First-principles data

Q: What does PBE+D3 give for a (110) thin film of CdGeAs2 (cadmium germanium diarsenide) (about 8 Å thick (on the ordered crystal's own axes))?
A: The EA is 4.20 eV.

Q: What does revPBE give for the (110) facet of WSnS2Te2 in Imm2 (5.4 Å film)?
A: The EA is 4.46 eV.